DFT results

Crystal & Symmetry & Theory & Cell volume per atom [Å^3/atom] \\
\hline
ordered InTe0.5S0.5 & R-3m & PBEsol & 25.4 \\